Pb/Pt(100) (single adatom) by r²SCAN+rVV10 => adatom–Pt bond length (shortest) at the most stable site 2.79 angstrom, height h at the preferred adsorption site, above the top atom of the clean surface 2.01 angstrom, atoms-in-molecules (AIM) charge at the lowest-energy site 0.72 e, abs(ms) of the adatom from Hirshfeld partitioning, lowest-energy adsorption site 0.00 Bohr magnetons